Simulation summary

Calculations on Pd on Al's site in ScAl [Pm-3m] with r2SCAN yield a Bader charge of Pd of -1.84 e, a magnetic moment of Pd of 0 μB, a relaxation volume of 0.7 Å³, a shortest Pd-Sc distance of 2.75 Å and a shortest Pd-Al distance of 2.96 Å.